DFT results

When the reaction N(surface) + 3/2 Cl2(g) → 3 Cl(surface) + 1/2 N2(g) on initially bare AlN(10-10), after replacing 3.2 N per nm² by 3 Cl each (0.93 nm² cell) is calculated with HSE06//r²SCAN+rVV10 (remark: not checked against measurements), the mean reaction energy (from zero up to this coverage) is -5.59 eV.
We ran DD-RSH-CAM on Fe_{Ge} in cristobalite-like germanium(IV) selenide in #122 (remark: less sure for a partly filled d or f shell; a charge may not be stable; this method missed its lab check) and found that its transition level above valence band (+1/0) is 0.09 eV and its transition level below conduction band (+1/0) is 2.78 eV.
When the gas-phase reaction VF4 + H2O → VF3(OH) + HF is calculated with CCSD(T)//PBE0-D3(BJ) (remark: not checked against measurements; the barrier from the reactants' complex may be much higher), the activation enthalpy at 298 K (one step, from separated reactants) is 17.7 kJ/mol.
We ran r2SCAN on an O atom (bonded to 2 In, 1 Ga and 1 Zn; 3.03 Å from the defect) at an O vacancy holding two H (charge +2; as one H on metal and a hydroxyl; the missing O was bonded to 2 In and 1 Ga; nearest metals Ga at 1.9 Å, In at 2.0 Å, In at 2.3 Å, Ga at 3.3 Å and Zn at 3.6 Å) in amorphous InGaZnO4 (cooled at 3 K/ps) (remark: such values missed their lab check; a learned potential made the glass; the sign means little, as η is near 1) and found that its quadrupole coupling C_Q of ¹⁷O is -2.52 MHz and its field-gradient asymmetry η is 0.96.
We ran PBEsol on LaAlO3 crystallized in a perovskite lattice (coherently strained (110) film, biaxial ε_∥ = 0%, C2/c symmetry) (remark: not checked against measurements; its symmetry isn't settled) and found that its lowest zone-center optical phonon (20-atom cell, no LO-TO splitting) is 15 cm-1 and its highest zone-center optical phonon (20-atom cell, no LO-TO splitting) is 755 cm-1.
When the band of the C-H stretch of CH2 bonded to C and N (the lower in wavenumber of 2 such; 5 modes per cell) at the reacting site after the step N-H* + Hf(NEtMe)4 → N-Hf(NEtMe)3* + HNEtMe on α-cristobalite SiO2(101) surface with 4.9 NH2/nm² (1.6 nm² supercell) is calculated with PBEsol (remark: not checked against measurements; one of several forms of this termination; the product may have lower forms; rough, from few k-points), the infrared intensity (per cell, summed over both in-plane directions) is 320 km/mol.
When gaseous IrOCl (name: chlorooxoiridium) is calculated with ωB97X-D3(BJ), the harmonic wavenumber (mode 1 of 3 in ascending order) is 113 cm-1, the harmonic wavenumber (mode 2 of 3 in ascending order) is 423 cm-1 and the harmonic wavenumber (mode 3 of 3 in ascending order) is 1070 cm-1.
When V_{Al} in sapphire (aluminium oxide) (charge -2, spin 1/2, about C1 symmetry, nucleus: Al with 6 O at 1.86 to 1.94 Å, 1.89 Å from the atom with the most spin) is calculated with HSE06, the quadrupole coupling eQVzz/h of ²⁷Al is -3.61 MHz, the field-gradient asymmetry η is 0.62, the net spin on the atom (in its Voronoi cell) is -0.005 electrons, the net s spin on the atom (in its PAW sphere) is -0.002 electrons, the net p spin on the atom (in its PAW sphere) is -0.004 electrons and the net d spin on the atom (in its PAW sphere) is -0.001 electrons.
We ran unimolecular rate theory on ωB97M-V//PBE0-D3(BJ) on gaseous cyclo[CH2CH2CH2CH2CH2CH2] (10 Pa in 100 Pa of N2) (remark: this method missed its lab check on main-group rates; faster routes may be missing) and found that its log10 of an upper bound on the total one-step unimolecular decomposition rate in s⁻¹ (100 °C) is -39.6, its log10 of an upper bound on the total one-step unimolecular decomposition rate in s⁻¹ (200 °C) is -27.4, its log10 of an upper bound on the total one-step unimolecular decomposition rate in s⁻¹ (300 °C) is -19.5, its log10 of an upper bound on the total one-step unimolecular decomposition rate in s⁻¹ (400 °C) is -13.8 and its temperature at which an upper bound on the total one-step unimolecular decomposition rate reaches 0.01 s⁻¹ is 790 °C.
When CH3Br on Si-terminated hexagonal MoSi2(10-11) is calculated with optB88-vdW//rev-vdW-DF2 (remark: the same calculation in rev-vdW-DF2 missed its lab check), the adsorption energy (negative if bound) is -0.46 eV and the formation energy (against CH4(g), HBr(g) and H2(g)) is 0.27 eV.
We ran binary-encounter-Bethe (BEB) theory on Hartree-Fock orbitals with an ωB97M-V threshold on gaseous MgClBr (name: bromochloromagnesium) (remark: not checked against measurements) and found that its total electron-impact ionization cross section at 100 eV is 9.13 Å², its total electron-impact ionization cross section at 200 eV is 6.77 Å², its total electron-impact ionization cross section at 500 eV is 3.76 Å² and its total electron-impact ionization cross section at 1000 eV is 2.23 Å².
We ran rev-vdW-DF2 on SiClF3* on Si-terminated CoSi2(111) (remark: this method missed its lab check) and found that its adsorption energy (negative if bound) is -0.26 eV and its formation energy (against HF(g), SiH4(g), HCl(g) and H2(g)) is -4.90 eV.
When the Sn–Lu pair (neutral atoms, isolated) (pair energy minus the sum of the isolated-atom energies, lowest state found) is calculated with scalar-relativistic MP2 (remark: not checked against measurements), the interaction energy (1.8 Å apart) is 9.053 eV, the interaction energy (2 Å apart) is 3.215 eV, the interaction energy (2.2 Å apart) is 0.484 eV, the interaction energy (2.4 Å apart) is -1.055 eV and the interaction energy (2.6 Å apart) is -1.960 eV.
We ran ωB97M-V/C-PCM//B3LYP-D4 on Mo-O bond breaking by HF(aq) plus H3O⁺(aq) in MoO3 modeled as a MoO2(OH)-OMoO2OH cluster (1 M pre-complexed etchant, +3 explicit H2O, new metal-ligand bond forms first) (remark: this method missed its lab check; in ωB97M-V/SMD it lies below a neighboring minimum, so is no barrier from that side; includes the metal's uptake of water; the metal may hold too few waters; forms with a further bridge, which can be much lower, were left out) and found that its Gibbs energy of the first transition state relative to the separated reactants (Mo-F forms and H transfer, 25 °C) is 30.2 kJ/mol and its Gibbs energy of the third transition state relative to the separated reactants (Mo-O breaks, 25 °C) is 21.6 kJ/mol.
We ran r²SCAN-D4//ωB97X-D3(BJ) on O⁻ formation from gaseous PbOCl by electron-induced ion-pair dissociation, leaving PbCl⁺ (remark: not checked against measurements) and found that its thermochemical threshold energy at 0 K is 8.83 eV.
We ran scalar-relativistic r²SCAN on the Sb–Ba pair (neutral atoms, isolated) (lowest state identified, negative values mean the barium end is negative) and found that its dipole moment (2.4 Å apart) is 7.45 D and its dipole moment (2.6 Å apart) is 9.04 D.